DFT-HSE06 predicts that N on O's site next to S on O's site in monoclinic HfO2 (P21/c) (remark: the host may rearrange around N_O–S_O(+3); a level of N_O–S_O may be missing) has a binding energy (positive if they attract) (N_O(+1) + S_O(+2) → N_O–S_O(+3)) of 2.15 eV.

PBE0 gives Y on Zr's site next to a vacancy of O in HfZrO4 (Pc) (an ordered alloy) a binding energy (positive if they attract) (Y_Zr(0) + v_O(+2) → Y_Zr–v_O(+2)) of 0.49 eV, a binding energy (positive if they attract) (Y_Zr(-1) + v_O(+2) → Y_Zr–v_O(+1)) of 0.65 eV, a binding energy (positive if they attract) (Y_Zr(-1) + v_O(+1) → Y_Zr–v_O(0)) of 0.51 eV, a binding energy (positive if they attract) (Y_Zr(-1) + v_O(0) → Y_Zr–v_O(-1)) of -0.04 eV and a binding energy (positive if they attract) (Y_Zr(-1) + v_O(-2) → Y_Zr–v_O(-3)) of -0.24 eV.